DFT results

| Formula | Case | Method | Remark | IR intensity per cell with the field normal to the surface [km/mol] |
|---|---|---|---|---|
| α-cristobalite SiO2(101) with 4.9 single silanols per nm² | band of the Si-O stretch of OH bonded to Hf and Si (one mode per cell) at the reacting site after the step Ta-O-H* + HfCl4 → Ta-O-HfCl3* + HCl (earlier: TaCl5 binds at O-H and loses Cl as HCl, then H2O replaces the grafted group's Cl with OH, releasing HCl (four times)), 1.6 nm² cell | r²SCAN+rVV10 | not checked against measurements; the product may have lower forms | 46 |